Hf1 Se8 Sn2 Zr1 [P-1] by optB86b-vdW (remark: doubtful: it includes the strain energy of another functional's geometry) => formation energy referenced to the P-1 phases of HfSnSe4 and ZrSnSe4 0.123 meV/atom